CaNi₂Sn₂ [I4/mmm, no. 139]
functional: r²SCAN
unscreened Drude plasma energy: 5.26 eV
unscreened plasma energy (minimum over polarisation directions): 5.18 eV
energy of the lowest plasmon mode: 13.68 eV
solar absorptance of an opaque sample: 43 %
daylight transmission at 10 nm thickness: 42 %
hyperbolic window width: 0.00 eV